Computed values

LAK + Boltzmann transport with a constant mean free path predicts that K (Cmcm) (r2SCAN structure, axes a < b < c) (remark: the same calculation in r2SCAN missed its lab check; in the main functional it relaxed into a higher symmetry) has a nH(295 K) from the magnitude of the mean Hall coefficient of 1.29 ×10²² cm⁻³ and a Hall mobility μH at 295 K per nanometer of mean free path of 2.11 cm²/Vs.
HSE06 + Boltzmann transport with a constant mean free path predicts that fluorite-type In₂Au (r2SCAN structure) (remark: the same calculation in r2SCAN missed its lab check) has a nH(295 K) from the magnitude of the mean Hall coefficient of 10.4 ×10²² cm⁻³ and a Hall mobility μH at 295 K per nanometer of mean free path of 0.549 cm²/Vs.
LAK + Boltzmann transport with a constant mean free path predicts that Au2PbP2 (Cmcm) (r2SCAN structure, axes a < c < b) (remark: the same calculation in r2SCAN missed its lab check) has a nH(295 K) from the magnitude of the mean Hall coefficient of 7.16 ×10²² cm⁻³ and a Hall mobility μH at 295 K per nanometer of mean free path of 0.555 cm²/Vs.
HSE06 + Boltzmann transport with a constant mean free path predicts that BaNb4O6 (P4/mmm) (r2SCAN structure) (remark: the same calculation in r2SCAN missed its lab check) has a nH(295 K) from the magnitude of the mean Hall coefficient of 3.12 ×10²² cm⁻³ and a Hall mobility μH at 295 K per nanometer of mean free path of 0.714 cm²/Vs.
PBEsol + Boltzmann transport with a constant mean free path gives Hf3Si2 (P4/mbm) (r2SCAN structure) (remark: the same calculation in r2SCAN missed its lab check) a nH(295 K) from the magnitude of the mean Hall coefficient of 3.88 ×10²² cm⁻³ and a Hall mobility μH at 295 K per nanometer of mean free path of 1.17 cm²/Vs.
r²SCAN + Boltzmann transport with a constant mean free path gives SnAu₂Y₂ (P4₂/mnm) (r2SCAN structure) (remark: this method missed its lab check; the bands' parts of the mean Hall coefficient nearly cancel, so unequal scattering could change even its sign; so anisotropic that a polycrystal's value can lie far from the mean) a nH(295 K) from the magnitude of the mean Hall coefficient of 2.62 ×10²² cm⁻³ and a Hall mobility μH at 295 K per nanometer of mean free path of 0.882 cm²/Vs.
LAK + Boltzmann transport with a constant mean free path gives IrZr (Cmcm) (r2SCAN structure, axes a < c < b) (remark: the same calculation in r2SCAN missed its lab check; so anisotropic that a polycrystal's value can lie far from the mean) a nH(295 K) from the magnitude of the mean Hall coefficient of 1.15 ×10²² cm⁻³ and a Hall mobility μH at 295 K per nanometer of mean free path of 3.11 cm²/Vs.
HSE06 + Boltzmann transport with a constant mean free path predicts that Heusler InZrCu₂ (r2SCAN structure) (remark: the same calculation in r2SCAN missed its lab check) has a nH(295 K) from the magnitude of the mean Hall coefficient of 3.08 ×10²² cm⁻³ and a Hall mobility μH at 295 K per nanometer of mean free path of 1.53 cm²/Vs.
r²SCAN + spin-orbit coupling + Boltzmann transport with a constant mean free path predicts that BiNiZr (F-43m) (r2SCAN structure) (remark: the same calculation in r2SCAN missed its lab check) has a nH(295 K) from the magnitude of the mean Hall coefficient of 2.78 ×10²² cm⁻³ and a Hall mobility μH at 295 K per nanometer of mean free path of 1.59 cm²/Vs.
PBEsol + Boltzmann transport with a constant mean free path gives Zn₂Sc (P6₃/mmc) (r2SCAN structure) (remark: the same calculation in r2SCAN missed its lab check) a nH(295 K) from the magnitude of the mean Hall coefficient of 6.16 ×10²² cm⁻³ and a Hall mobility μH at 295 K per nanometer of mean free path of 0.801 cm²/Vs.
r²SCAN + spin-orbit coupling + Boltzmann transport with a constant mean free path gives YNi4Si (Cmmm) (r2SCAN structure, axes c < a < b) (remark: the same calculation in r2SCAN missed its lab check) a nH(295 K) from the magnitude of the mean Hall coefficient of 28.8 ×10²² cm⁻³ and a Hall mobility μH at 295 K per nanometer of mean free path of 0.193 cm²/Vs.
PBEsol + Boltzmann transport with a constant mean free path gives B11 TiAu (P4/nmm) (r2SCAN structure) (remark: the same calculation in r2SCAN missed its lab check; so anisotropic that a polycrystal's value can lie far from the mean) a nH(295 K) from the magnitude of the mean Hall coefficient of 10.3 ×10²² cm⁻³ and a Hall mobility μH at 295 K per nanometer of mean free path of 0.434 cm²/Vs.
r²SCAN + Boltzmann transport with a constant mean free path predicts that Al₄Pt₄Ba₃ (Cmcm) (r2SCAN structure, axes b < a < c) (remark: this method missed its lab check; the bands' parts of the mean Hall coefficient nearly cancel, so unequal scattering could change even its sign) has a nH(295 K) from the magnitude of the mean Hall coefficient of 1.74 ×10²² cm⁻³ and a Hall mobility μH at 295 K per nanometer of mean free path of 1.28 cm²/Vs.
HSE06 + Boltzmann transport with a constant mean free path predicts that δ-Al₃Ni₂ (r2SCAN structure) (remark: the same calculation in r2SCAN missed its lab check) has a nH(295 K) from the magnitude of the mean Hall coefficient of 2.76 ×10²² cm⁻³ and a Hall mobility μH at 295 K per nanometer of mean free path of 1.67 cm²/Vs.
HSE06 + Boltzmann transport with a constant mean free path predicts that Pt3Sb (I4/mmm) (r2SCAN structure) (remark: the same calculation in r2SCAN missed its lab check; so anisotropic that a polycrystal's value can lie far from the mean) has a nH(295 K) from the magnitude of the mean Hall coefficient of 0.383 ×10²² cm⁻³ and a Hall mobility μH at 295 K per nanometer of mean free path of 3.07 cm²/Vs.
PBEsol + Boltzmann transport with a constant mean free path predicts that full-Heusler SnPd₂Y (r2SCAN structure) (remark: the same calculation in r2SCAN missed its lab check; the lattice has imaginary phonons at 295 K in one or more functionals) has a nH(295 K) from the magnitude of the mean Hall coefficient of 2.01 ×10²² cm⁻³ and a Hall mobility μH at 295 K per nanometer of mean free path of 2.21 cm²/Vs.